First-principles data

* trigonal C6Cd2N6Os (P-31m, trigonal): r2SCAN incompressibility 65 GPa